{"formula": "Ag2Se", "sg": "Cmcm", "xc": "HSE06@PBE", "remark": "doubtful: the step to a band edge, which was taken from another method's bands, may not hold here", "calculated band gap [eV]": 1.1, "measured": "Ag2Se (β): band gap = 0.07 eV"}